{"formula": "MgCdIn4O8", "sg": "F-43m", "case": "neutral O vacancy (next to 1 Cd and 3 In), 28-atom cell", "xc": "DFT-PBEsol", "average displacement of first-nearest-neighbor atoms away from the defect site [Å]": -0.122, "maximum atomic displacement in the host lattice [Å]": 0.418}